Calculations on one Al adatom on free-standing monolayer h-BN carrying a single Stone-Wales defect (adsorbed state reached from the upper face, periodic substrate layer of 72 atoms) with r2SCAN+rVV10 (remark: the atom heals the defect) yield an E_HOMO vs. vacuum level on the side with the atom of -4.88 eV and a lowest unoccupied level relative to vacuum on the atom side of -2.77 eV.
With transition-state theory on optB88-vdW//r2SCAN+rVV10 (no better than guessing on published processes), we obtain for the initial uptake of MoCl5 after the inhibitor aniline (100 Pa; a full layer wherever it stays) on Cu2O(100) representing native copper oxide (bridging OH density 5.6 nm⁻²) versus a-SiO2 (OH density 4.1 nm⁻²) (precursor supplied at 10 Pa) (remark: r2SCAN+rVV10 missed its lab check on sticking probabilities; first steps on ideal surfaces, not a film's selectivity; one patch of a glass that a learned potential made; the slab has a lower form; this approach missed its lab check on selectivity; uptake on SiO2 may be too low; uptake on oxidised Cu is rough) a log₁₀(r(oxidised Cu)/r(SiO2)), T = 250 °C of -17.2, a log₁₀(r(oxidised Cu)/r(SiO2)), T = 400 °C of -13.9 and a log₁₀(r(oxidised Cu)/r(SiO2)), T = 550 °C of -11.4.
Calculations on an extra Ru atom in organosilicate glass (SiCOH) with CH2 as a quarter of its bridges (q = +3, midgap Fermi level, mean over the most stable site in each supercell) with DD-PBE0 on r2SCAN geometries (remark: not checked against measurements; the glass is a bond-switching model; charge or spin leaves the guest in some cells; an electronic state is unsure) yield an insertion energy relative to an isolated Ru atom of 5.14 eV.
Calculations on a surface O atom (bonded to 3 Al, and to Zr of the adsorbate; 0.1 Å below the adsorbate-free surface's top heavy atom; O-Al 1.82 to 2.02 Å, O-adsorbate Zr 2.14 Å; one of 2 alike) beside intact adsorbed ZrCl4 on clean α-Al2O3(0001) (adsorption density 0.73 nm⁻²) with r2SCAN on r2SCAN+rVV10 geometries yield a Bader atomic charge q(O) in the electronic ground state of -1.57 e and a Bader charge on O in the core-hole state, including the charge of the hole of -0.94 e.
Calculations on the reaction CoH* + H* → Co* + H2* on Co/Si-terminated CoSi(100) with RPBE//rev-vdW-DF2 (remark: no saddle was found on the path) yield an activation energy along the proposed path, from separately adsorbed reactants of 0.38 eV.
Calculations on the cleavage of the Si–O bond by HCl in water for the Si(OSiH3)2F-OSiH3 cluster model of SiO2 (3 more waters included explicitly, 1 mol dm⁻³ etchant with its components already associated, proceeds associatively) with PBE0-D3(BJ)/SMD//B3LYP-D4 (remark: this method missed its lab check) yield a complexation free energy at 25 °C (reactant complex minus separated reactants) of 28.5 kJ/mol, a ΔGIM relative to the sum of the isolated reactants (adduct intermediate, T = 25 °C) of 83.0 kJ/mol, a Gibbs free energy of TS2 (Si–O bond cleavage with H transfer) relative to the separated reactants at 25 °C of 97.2 kJ/mol and a ΔG(separated reactants → product complex) at 25 °C of 80.1 kJ/mol.
With r2SCAN ΔSCF on r2SCAN+rVV10 geometries, we obtain for a surface Si atom (bonded to Si and Ti, and to 2 O of the adsorbate; 0.4 Å above the adsorbate-free surface's top heavy atom) beside reacted O2 (split into 2 × O (on Si and Ti)) on bare, unpassivated (001) surface of the C54 polymorph of TiSi2 (adsorption density 0.64 nm⁻²) (remark: its lab check passed, but had no case like this; the thin slab distorts; the surface is metastable, as it has a lower form; other products may be lower) an EB(Si 2p3/2) (EF = 0, calibrated to one experimental line) of 100.42 eV, a binding energy offset of the silicon 2p3/2 photoemission peak from the substrate's own peak of 1.44 eV, a Si 2p3/2 initial-state shift vs. the substrate line of 0.99 eV and a ΔBE_final(Si 2p3/2) vs. substrate peak of 0.45 eV.
With DFT-r2SCAN, we obtain for an O atom (neighbours Zn at 1.95 Å (which has 4 O), Zn at 1.96 Å (4 O), Zn at 1.97 Å (4 O), In at 2.11 Å (6 O); 2.91 Å from the defect) at an O vacancy holding one H (charge +1; as H on metal; the missing O was bonded to 2 In and 2 Zn; nearest metals Zn at 1.8 Å, In at 2.2 Å, Zn at 2.6 Å, In at 3.1 Å and Ga at 3.1 Å) in non-crystalline In–Ga–Zn oxide with [In]:[Ga]:[Zn] = 3:1:1 (remark: such values missed their lab check; a learned potential made the glass) a ¹⁷O NMR quadrupolar coupling parameter C_Q of 2.91 MHz and a quadrupolar asymmetry of 0.28.
With DFT-r2SCAN, we obtain for an ordered alloy with Y on 1 of 6 Al sites in AlN (space group P63mc) (wurtzite structure, neutral Al5YN6 cell of symmetry P31m, in tension along [0001], other stresses relaxed) a lateral strain ε_lat parallel to [2-1-10] at 1% axial extension of -0.2 %, a lateral strain ε_lat parallel to [2-1-10] at 2.5% axial extension of -0.5 %, a lateral strain ε_lat parallel to [2-1-10] at 5% axial extension of -1.0 %, a lateral strain ε_lat parallel to [2-1-10] at 7.5% axial extension of -1.4 %, a lateral strain ε_lat parallel to [2-1-10] at 10% axial extension of -1.7 % and a lateral strain ε_lat parallel to [2-1-10] at 12.5% axial extension of -2.0 %.
Calculations on the reaction O(surface) + 2 HF(g) → 2 F(surface) + H2O(g) on bare anatase TiO2(101) after fluorine-for-oxygen substitution (3.4 O nm⁻² replaced, F:O exchange ratio 2:1) (A = 1.16 nm² per surface cell) with RPBE//r2SCAN+rVV10 (remark: not checked against measurements) yield a ΔEr averaged over coverage from 0 to this value of -1.05 eV and a mean energy of reaction for raising the coverage from 2.6 per nm² to this value of -1.04 eV.
With r2SCAN on r2SCAN+rVV10 geometries, we obtain for a Mo atom (bonded to 5 Cl, and to 2 Si of the surface) of intact adsorbed MoCl5 on bare (010) surface of NiSi (space group Pnma, b < a and b < c) (adsorption density 0.89 nm⁻²) (remark: the thin slab distorts; the surface is metastable, as it has a lower form; partly dissociated, with a bond stretched by over 18%; at best metastable, as a reacted form is lower) a Bader atomic charge q(Mo) in the electronic ground state of 1.35 e, a Bader charge on Mo in the core-hole state, including the charge of the hole of 0.92 e, a ground-state local spin moment of Mo of 1.66 μB, a Mo local spin moment in the core-ionized state of 0.70 μB and a Bader electrons gained by the adsorbate upon core-hole creation (overestimates the charge transfer) of 1.24.
Calculations on the complex formed by O replacing N and C replacing N in β-Si3N4 (space group P6_3/m) (minimum-energy configuration at every charge state) with DFT-HSE06 (remark: the pair may not be bound; the supercell may bias an open shell's anisotropy; its two charges lie on unlike sites or axes; not checked against measurements) yield a (+2/+1) charge transition level above the VBM at -1.5% hydrostatic volume change of 0.705 eV, a (+2/+1) charge transition level above the VBM at +1.5% hydrostatic volume change of 0.609 eV, an ε(+2/+1) − E_VBM at -2% biaxial (001) strain of 0.410 eV, an ε(+2/+1) − E_VBM at +2% biaxial (001) strain of 0.991 eV, a thermodynamic transition level (+2/+1) relative to the valence band maximum, uniaxial stress along [100] giving -1% strain, energetically preferred orientation of 0.593 eV and a thermodynamic transition level (+2/+1) relative to the valence band maximum, uniaxial stress along [100] giving +1% strain, energetically preferred orientation of 0.680 eV.
Calculations on the gas-phase reaction Si(nPr)4 → Si(nPr)3 + nPr with a collision-limit estimate on CCSD(T)//PBE0-D3(BJ) (remark: not checked against measurements) yield a log10 k∞ (s⁻¹), upper bound, 200 °C of -19.7, a log10 k∞ (s⁻¹), upper bound, 300 °C of -12.6 and a log10 k∞ (s⁻¹), upper bound, 400 °C of -7.5.
With DLPNO-CCSD(T)/CBS//B3LYP-D4 plus ωB97M-V/SMD solvation, we obtain for the conversion of H2O and Si(OH)2(SiH3)2 to Si(OH)3(SiH3) and SiH4 in an aqueous medium (pure water as a continuum only, non-dissociated solutes at 1 mol/L) (remark: checked against only a few measurements) a G(products) − G(reactants) at 25 °C of -122.5 kJ/mol.
With DFT-r2SCAN, we obtain for an O atom (bonded to 1 In, 2 Ga and 1 Zn; 3.29 Å from the defect) at interstitial H (charge +1; as a hydroxyl; nearest metals In at 2.6 Å, Zn at 2.6 Å, Ga at 2.7 Å, In at 2.8 Å and Zn at 2.8 Å) in low-density amorphous InGaZnO4 (5.24 g/cm³) (remark: not checked against measurements; a learned potential made the glass; without the cell's charged background, about 0.2 eV higher per unit of positive charge; with the core hole its sign may differ) an initial-state contribution to the O 1s binding energy shift from the average over O atoms in the defect-free film of -0.16 eV and an initial-state contribution to the O 1s binding energy shift, referenced to the same atom with no defect present of 0.04 eV.
Calculations on H-terminated Si(110) (one H per top Si atom) with 0.8 H per nm² replaced by F (A = 1.25 nm² per surface cell) with HSE06//r2SCAN+rVV10 (remark: r2SCAN+rVV10 missed its lab check on level shifts) yield a valence band edge of the top half of the slab, referenced to the vacuum level of -5.20 eV and a local LUMO energy in the slab's upper half (vacuum level as zero) of -3.55 eV.
Calculations on a Ga atom (neighbours O at 1.89, 1.89 and 1.91 Å; nearest metal Ga at 2.78 Å; 1.73 Å from the defect) with the most spin in its sphere at an O vacancy (charge +1; the missing O was bonded to 2 Ga and 1 Zn; nearest metals Zn at 1.6 Å, Ga at 1.7 Å, Ga at 2.7 Å, Ga at 3.2 Å and Ga at 3.5 Å) in amorphous oxide of Ga and Zn in the atomic ratio 2:1 with DFT-r2SCAN (remark: a learned potential made the glass; this form is never the stable one in HSE06) yield a l = 0 component of the spin population in the atom's PAW augmentation sphere of 0.121 electrons, a l = 1 projected spin population in the atom's PAW augmentation sphere of 0.120 electrons and a spin-up minus spin-down d occupation in the atom's PAW sphere of 0.003 electrons.
Calculations on a neutral Co atom interacting with a neutral Tl atom in vacuum (lowest-energy state found, classical scattering from the repulsive branch, as a function of c.m. collision energy) with scalar-relativistic CCSD(T) (remark: not checked against measurements; less sure, as one determinant describes the pair poorly) yield a momentum-transfer cross section at 100 eV of 4.73 Å² and a momentum-transfer cross section at 300 eV of 2.98 Å².
Calculations on the gas-phase DI channel e⁻ + CuCl(PF3) → 2e⁻ + Cu(PF3)⁺ + Cl with r2SCAN-D4//ωB97X-D3(BJ) (remark: not checked against measurements) yield an Eth (thermochemical, 0 K) of 11.80 eV.
Calculations on an O atom (bonded to 2 In and 2 Ga at 1.89 to 2.37 Å) in non-crystalline In–Ga–Zn oxide with [In]:[Ga]:[Zn] = 3:2:1 (undefected host, quenched structure no. 1) with DFT-r2SCAN (remark: such values missed their lab check; a learned potential made the glass) yield a ¹⁷O NMR quadrupolar coupling parameter C_Q of 3.11 MHz and a quadrupolar asymmetry of 0.88.
With r2SCAN+rVV10, we obtain for Zn single atom on defective free-standing 1H-WSe2 monolayer with one missing W atom (adsorption site on approach from below) a Zn Bader charge of 0.86 e, a Hirshfeld spin moment of Zn of 0.05 μB, a net spin moment of 2 μB and a minimum Zn–Se separation of 2.59 angstrom.
Calculations on SiH3Cl_ads → SiH2Cl_ads + H_ads on silicon-terminated TaSi2(10-12) with RPBE//rev-vdW-DF2 (remark: it probably has a faster way to split) yield an activation energy from the adsorbed reactant of 0.05 eV and an ETS relative to the gas-phase reactant of -0.15 eV.
With HSE06-D3(BJ)//r2SCAN+rVV10, we obtain for the reaction BH3(g) → BH2* + H* (dissociative adsorption) at the two atoms of one dimer (bare Ge and bare Ge) on clean Ge(001)-2×1, strained by −3.0% in its plane (2.41 nm² cell) (remark: not checked against measurements; other bonds change too) a product energy referenced to the separated reactants of -1.44 eV.
Calculations on polar orthorhombic (Pca21) ZrO2 with Mg on 3.12% of the cation sites and compensating vacancies on 1.56% of the O sites ((111) film at +1% biaxial strain, one quasi-random Zr31MgO63 cell) with DFT-PBEsol (remark: not checked against measurements) yield a lattice constant a of 5.273 angstrom, a cell parameter b of 5.073 angstrom and a lattice constant c of 5.093 angstrom.
With r2SCAN+rVV10, we obtain for wurtzite-structure AlN containing 8.33 at.% gallium and 8.33 at.% yttrium relative to total cations (unstressed, disorder represented by a single Al40Ga4Y4N48 quasirandom cell) a mean qB(Al) of 2.50 e, a mean qB(Ga) of 1.64 e, a mean qB(Y) of 1.95 e and a mean qB(N) of -2.38 e.
With CCSD(T)//PBE0-D3(BJ), we obtain for the gas-phase reaction CuCl(thf) → CuCl + THF (thf: tetrahydrofuran) a bond dissociation enthalpy at 298 K of 160.4 kJ/mol.
With transition-state theory with Eckart tunneling on ωB97M-V//ωB97X-D3(BJ), we obtain for the gas-phase reaction Hf(MeCp)2(CH3)2 + cyclo[NHSiH2NHSiH2] → Hf(cyclo[NSiH2NHSiH2])(MeCp)(CH3)2 + MeCpH (second reactant: a molecular model of a silazane ring of two Si; surface modeled: silicon nitride; MeCpH: 1-methylcyclopentadiene) (remark: not checked against measurements; a structure keeps a stray imaginary mode) a log10(k∞/k_coll) at 100 °C of -23.1, a log10(k∞/k_coll) at 200 °C of -19.6, a log10(k∞/k_coll) at 300 °C of -17.3 and a log10(k∞/k_coll) at 400 °C of -15.6.
Calculations on the model's 8 O atoms bonded to three La and one Hf in the amorphous La2O3 in a stack of La2O3 on HfO2 (both amorphous) with PBEsol on HSE06 geometries (remark: atoms' shifts narrowly missed their lab check; one small model of the interface) yield an avg. initial-state O 1s CLS vs. mean BE in the a-La2O3 interior of 0.47 eV, a minimum O 1s binding energy shift without final-state screening, measured from the average line inside the amorphous La2O3 of 0.19 eV and a max initial-state ΔEB(O 1s) relative to the average EB inside the amorphous La2O3 of 0.67 eV.
Calculations on a monolayer of GeSe isostructural with SnS (at -2% strain along the zigzag axis with the other axis held, uniform polarization reversal at fixed lattice) with DFT-PBEsol (remark: not checked against measurements) yield a barrier to polarisation reversal of 28.06 meV per 4-atom cell.
With optB88-vdW//r2SCAN+rVV10, we obtain for RuO4 adsorbed on a full inhibitor layer of diethyl sulfide (bound by Et2S → C4H9S* + ½ H2; 2.7 per nm²) on bare Cu(111) surface (slab cell with a surface area of 1.48 nm²) (remark: not checked against measurements; the inhibitors move aside, over an unknown barrier) an E_ads of the molecule (negative = bound) of -2.75 eV.
With rev-vdW-DF2 on r2SCAN+rVV10 geometries, we obtain for one Li atom on free-standing pristine monolayer 1H-MoTe2 (remark: the same calculation in r2SCAN+rVV10 missed its lab check) a depth of the deepest binding site below the free-atom energy (positive if bound) of 1.33 eV and a saddle-point energy for passing through, measured from the free-atom limit of 0.16 eV.
With ωB97M-V/SMD//B3LYP-D4, we obtain for the aqueous-phase hydrolysis of the Si-Ge linkage by water in the Si(GeH3)2F-GeH3 cluster representing SiGe (model with 3 extra explicit waters, reacting associatively in pure water) (remark: this method missed its lab check; ωB97M-V's barriers for Ge and SiGe are far above those from measured etch rates) a Gibbs energy of activation at 25 °C taken as the largest increase from the reactants or any preceding minimum of 81.4 kJ/mol and a log10 of the pseudo-first-order Eyring rate constant per bond in s⁻¹ at 25 °C in pure water of -1.5.